Calculated properties

[PBE+D3] monoclinic CdSSeZn [Cm], Cd_i[0] defect, 36-atom supercell, referenced to the pure elements (remark: doubtful: it includes the strain energy of another functional's geometry): energy of formation = 2.05 eV